We ran r2SCAN+D3(BJ) on MoSnO5 (Amm2, orthorhombic) (at a pressure of 10 GPa) and found that its volume per atom is 13.1 A^3/atom.
We ran PBEsol on zirconium nitride (P63/mmc, hexagonal) (-0.5% (11-20) biaxial strain) and found that its electronic density of states near the Fermi level (within about 0.2 eV) is 0.259 states/eV per atom, its elastic strain energy is 1.104 meV/atom and its half-trace of the in-plane stress tensor (compression negative) is -2.896 GPa.
We ran PET-OMat-S (machine-learned potential) on Sn4C3Ge (P-4m2, tetragonal) and found that its lowest optical-branch frequency at the BZ center (negative for an imaginary mode) is 60.48 cm^-1.
When TaInSr2O6 (I4/m, tetragonal) is calculated with PBEsol, the enthalpy of formation is -2.79 eV per atom.
When alumina (R-3, rhombohedral) is calculated with r²SCAN (remark: doubtful: it includes the strain energy of another functional's geometry), the energy relative to the C2/m phase is 58.29 meV/atom.
We ran MACE-MPA-0 (machine-learned potential) on TaPb2BiO6 (Fm-3m, cubic) and found that its volume per atom is 16.0 A^3/atom.
As measured, Si3N4 (amorphous) has an electron mass of 0.5 m_e (film, approximate value). We ran GFN1-xTB (tight binding) on alpha-silicon nitride and found that its electron band mass is 0.85 m_0.
In experiments on Cu3Pt (Pm-3m), a = 3.68 Å (cP4). When Cu3Au-type Cu3Pt is calculated with PBEsol, the ρ is 13.02 g/cm³, the average nearest-neighbour interatomic distance is 2.591 Å, the a-axis lattice constant is 3.664 Å and the Cu-site bond length averaged over the 12 nearest neighbours is 2.591 Å.